Calculated properties

beta-gallia [C2/m], sulfur-for-oxygen substitution (S_{O}), charge +1, spin 1/2, on the O site with 3 Ga at a mean 1.91 Å, about C1 symmetry, nucleus: Ga with 4 O at 1.82 to 1.87 Å, 2.98 Å from the atom with the most spin; DFT-HSE06 (remark: this charge is never the stable one); ⁶⁹Ga quadrupole coupling constant 15.6 MHz; EFG asymmetry parameter η 0.77; Voronoi spin population of the atom -0.004 electrons; integrated s spin density inside the atomic PAW sphere -0.002 electrons; p-projected spin magnetization within the atom's PAW sphere -0.004 electrons; d contribution to the site's PAW-sphere spin magnetisation -0.001 electrons
GaN (gallium(III) nitride), pair made of a calcium-for-gallium substitution and a phosphorus-for-nitrogen substitution (Ca_{Ga}–P_{N}), charge 0, spin 1/2, about C3v symmetry, nucleus: Ga with 4 N at 1.94 to 1.95 Å, 4.48 Å from the atom with the most spin, mean of 6 alike; DFT-HSE06; ⁶⁹Ga quadrupole coupling constant 3.36 MHz; EFG asymmetry parameter η 0.15; Voronoi spin population of the atom 0.001 electrons; p-projected spin magnetization within the atom's PAW sphere 0.001 electrons; d contribution to the site's PAW-sphere spin magnetisation 0.001 electrons